Pt3S2Se4 [P-3m1] | r2SCAN+D3(BJ) | enthalpy of formation -0.46 eV atom⁻¹
SrHfNiAs2 [I-4m2], fixed SrTiNiAs2 cell | GGA-PBEsol (remark: without LO-TO splitting) | highest optical phonon frequency at Γ 264 cm⁻¹
Sc2MnRu2Sn [P-3m1] | r2SCAN+rVV10 | net spin moment 0.49 μ_B/atom
cubic perovskite BaMoO3 [Pm-3m], +0.5% uniaxial strain along [001] | HSE12s | density of states within about 0.2 eV of the Fermi energy 0.327 states/eV per atom | E(ε) − E(0) -0.161 meV per atom | stress along the uniaxial loading direction (positive for tension) -0.093 GPa
TiWN [P31m] | GGA-PBEsol | density of states within about 0.2 eV of the Fermi energy 0.408 states/eV per atom | G_VRH 164.3 GPa | E_VRH 415.3 GPa | elastic constant C11 520.6 GPa | elastic constant C12 166.9 GPa | elastic constant C13 194.9 GPa
Li2SrI4 [C2/m], fixed Li2CaI4 cell | HSE | calculated band gap Eg 5.00 eV
CsCaP [P4/nmm] | optB88-vdW | Debye temperature from elastic constants 207.2 K
ZrTiPt2Si2 [P-4m2], -4.5% biaxial strain in the (001) plane | PET-OMAD-S (machine-learned potential) | average volume per atom 17.0 Å³/atom
In4AlAs3Sb2 [R3m], +1.5% biaxial strain in (0001), no Poisson relaxation | MACE-MPA-0 (machine-learned potential) | E(ε) − E(0) 4.659 meV per atom | avg. in-plane stress (+ = tension) 1.567 GPa
CaZrP2O8 [P-3m1] | SCAN | enthalpy of formation -3.08 eV atom⁻¹
LiO2Cl [Cmcm], under 2 GPa pressure | rVV10 (remark: without LO-TO splitting) | highest optical phonon frequency at Γ 776 cm⁻¹
AlB3N4 [P-4m2], (001) plane strained biaxially by +1.2% | SG4 | E(ε) − E(0) 3.946 meV per atom | avg. in-plane stress (+ = tension) 7.861 GPa
B4NP2As [R3m] | PET-OMat-S (machine-learned potential) | lowest optical-branch frequency at the BZ center (negative for an imaginary mode) 129.3 cm⁻¹
BaZnTe2O7 [Ama2], -1% biaxial strain in the (001) plane | r²SCAN | E(ε) − E(0) 1.842 meV per atom | avg. in-plane stress (+ = tension) -2.107 GPa
Be3MgCd2Se6 [C2] | r²SCAN | static dielectric constant 8.9
Ru2Si [P-62m] | r²SCAN | average volume per atom 13.4 Å³/atom